First-principles data

| Crystal | Case | Theory | Remark | Result |
|---|---|---|---|---|
| clean (110) surface of InP | surface P atom (bonded to 3 In, and to C of the adsorbate; 0.3 Å below the adsorbate-free surface's top heavy atom) beside reacted InMe3 (split into C2H6In (on In and P) and CH3 (on P)), coverage 0.68 per nm² | r2SCAN ΔSCF on r2SCAN+rVV10 geometries | its lab check passed, but had no case like this; other products may be lower | BE(P 2p3/2) relative to E_vac of the surface prior to adsorption (single-line experimental calibration) 133.87 eV; P 2p3/2 binding energy shift relative to the substrate peak 0.55 eV; ΔBE_initial(P 2p3/2) vs. substrate peak 0.18 eV; final-state contribution to the P 2p3/2 core-level shift relative to the substrate peak 0.37 eV |
| Ir(111) surface with a 1/4 ML (2×2) oxygen overlayer in fcc hollow sites | P atom (bonded to 3 Cl, and to Ir of the surface) of intact adsorbed PCl3, coverage 0.98 per nm² | PBEsol ΔSCF on r2SCAN+rVV10 geometries | its lab check passed, but had no case like this; at best metastable, as a reacted form is lower | E_B(P 2p3/2) (E_F = 0, calibrated to one experimental line) 132.22 eV |
| bare (100)-oriented germanium surface with asymmetric dimers in a primitive (2×2) pattern | P atom (bonded to 3 H, and to Ge of the surface) of intact adsorbed PH3, coverage 0.78 per nm² | r2SCAN ΔSCF on r2SCAN+rVV10 geometries | its lab check passed, but had no case like this | BE(P 2p3/2) relative to E_vac of the surface prior to adsorption (single-line experimental calibration) 136.54 eV |
| a-HfO₂ with F coverage of 6.7 nm⁻² | P atom (bonded to 3 H, and to Hf of the surface) of intact adsorbed PH3, coverage 0.84 per nm² | HSE06 ΔSCF on r2SCAN+rVV10 geometries | its lab check passed, but had no case like this; one small patch, and a learned potential made the glass; the surface is metastable, as it has a lower form; a bond of the surface opens | BE(P 2p3/2) relative to E_vac of the surface prior to adsorption (single-line experimental calibration) 137.34 eV |
| clean (100) surface of TiN | P atom (in C4H10O3P; bonded to 3 O and C) of reacted BuPO3H2 (split into C4H10O3P (on Ti) and H (on Ti)), coverage 0.56 per nm² | r2SCAN ΔSCF on r2SCAN+rVV10 geometries | its lab check passed, but had no case like this; other products may be lower; the hole is probably overscreened in this small cell | E_B(P 2p3/2) (E_F = 0, calibrated to one experimental line) 133.57 eV |
| uncovered (111) face of CoSi₂ with a terminal silicon–cobalt–silicon trilayer | P atom (bonded to 3 Cl, and to Co of the surface) of intact adsorbed PCl3, coverage 0.91 per nm² | PBEsol ΔSCF on r2SCAN+rVV10 geometries | its lab check passed, but had no case like this; at best metastable, as a reacted form is lower | E_B(P 2p3/2) (E_F = 0, calibrated to one experimental line) 132.16 eV |